Simulation summary

[r2SCAN] BaPd5 [P6/mmm, #191], point defect Zn_Pd (8-fold site), 1/30 substitution: substitution energy = -0.98 eV
[WC] Cd3HgSe3S [Amm2, #38]: volume = 27.1 Å³/atom